First-principles data

- Ga-site-doped GaSb (F-43m) with 5.5×10²⁰ Hg atoms per cm³ (3.12% of that sublattice), periodic array of neutral dopants, at the undoped r2SCAN+rVV10 lattice: DFT (r2SCAN) (remark: not checked against measurements) theoretical E$_{g}$(strained) − E$_{g}$(unstrained) for the dopant-induced lattice strain alone -0.035 eV